- Ag3SiS4 (I-42m): r2SCAN electrons per atom (filled shells, Ag 4d) 9.8, band centre from the Fermi level (filled shells, Ag 4d) -3.32 eV, electrons per atom (filled shells, Si 3p) 2.2, electrons per atom (filled shells, S 3p) 4.8, band centre from the Fermi level (filled shells, S 3p) -3.13 eV